DFT results

At the DFT (PBE) level, a 2D sheet of Sb₄S₃Te₃ (under an in-plane biaxial strain of +0.5%) (remark: doubtful) shows an E_vac − E_CBM of 5.07 eV.